Calculated properties

HSE06 hybrid DFT run on Cu7P (space group Fm-3m), neutral P-on-Cu antisite (next to 10 Cu and 2 P), 32-atom cell finished: density of states N(E) averaged over approximately E_F ± 0.4 eV = 0.238 states/eV per atom